* Ca3Fe2CuO8 (Pmmm): r2SCAN mass density 4.448 g/cm3, ⟨d$_{NN}$⟩ 2.015 angstrom, cell parameter a 3.657 angstrom, b 3.809 angstrom, c-axis length 11.35 angstrom, mean first-shell distance at the Ca site 2.639 angstrom
* Ca3Bi2 (R-3c): PBEsol mass density 4.724 g/cm3, ⟨d$_{NN}$⟩ 3.125 angstrom, cell parameter a 8.135 angstrom, c-axis length 19.81 angstrom, mean distance d$_{avg}$ of the 4 nearest atoms from the Ca site 3.172 angstrom
* K$_{2}$ZnCoH$_{6}$ (#164): r2SCAN mass density 2.710 g/cm3, ⟨d$_{NN}$⟩ 1.892 angstrom, cell parameter a 5.673 angstrom, c-axis length 4.585 angstrom, mean distance d$_{avg}$ of the 6 nearest atoms from the Zn site 1.887 angstrom
* cubic perovskite BaNbO$_{3}$ (#221): r2SCAN mass density 6.707 g/cm3, ⟨d$_{NN}$⟩ 2.219 angstrom, cell parameter a 4.099 angstrom, mean distance d$_{avg}$ of the 6 nearest atoms from the Nb site 2.050 angstrom; vs experimental value: a = 4.093 Å (perovskite, second of two samples, powder diffraction)
* Zr$_{5}$SnSi$_{2}$ (#140): r2SCAN mass density 6.435 g/cm3, ⟨d$_{NN}$⟩ 2.748 angstrom, cell parameter a 7.116 angstrom, c-axis length 12.86 angstrom, mean first-shell distance at the Zr site 3.016 angstrom
* Lu$_{2}$Os$_{2}$O$_{7}$ pyrochlore: r2SCAN mass density 10.78 g/cm3, ⟨d$_{NN}$⟩ 2.066 angstrom, cell parameter a 10.13 angstrom, mean distance d$_{avg}$ of the 6 nearest atoms from the Os site 2.019 angstrom
* Cs$_{3}$TaSe$_{4}$ (#121): PBEsol mass density 3.773 g/cm3, ⟨d$_{NN}$⟩ 2.817 angstrom, cell parameter a 7.507 angstrom, c-axis length 13.99 angstrom, mean distance d$_{avg}$ of the 4 nearest atoms from the Cs site 3.516 angstrom
* RbCrI$_{3}$ (#12): HSE06 mass density 4.211 g/cm3, ⟨d$_{NN}$⟩ 2.951 angstrom, cell parameter a 13.93 angstrom, b 8.131 angstrom, c-axis length 7.277 angstrom, ∠(a, c) of the conventional cell 97.25 degrees